First-principles data

formula; case; functional; remark; lower-bound log₁₀ uptake-rate ratio, TiSi2(001)/HfO2, at 150 °C; lower-bound log₁₀ uptake-rate ratio, TiSi2(001)/HfO2, at 250 °C; upper bound on log10(r_TiSi2(001)/r_HfO2) at 150 °C; upper bound on log10(r_TiSi2(001)/r_HfO2) at 250 °C
bare C54-TiSi2(001) vs. a-HfO2 (6.7 OH/nm²); "initial uptake of tetrakis(dimethylamido)hafnium after the inhibitor butanethiol (100 Pa; a layer with a one-molecule gap in each cell wherever it stays), precursor pressure at the surface 10 Pa"; transition-state theory on rev-vdW-DF2//r2SCAN+rVV10 (no better than guessing on published processes); "this method missed its lab check on sticking probabilities; first steps on ideal surfaces, not a film's selectivity; one patch of a glass that a learned potential made; the limits are for a further step that takes 1 s or no time; the slab has a lower form; this approach missed its lab check on selectivity; uptake on HfO2 is rough; uptake on TiSi2(001) is rough"; -31.1; -27.3; -30.1; -24.6